First-principles data

- Ti3B2N2 (R-3m), neutral B vacancy: r2SCAN with the RPA's correction RPA-corrected boron vacancy formation energy 2.52 eV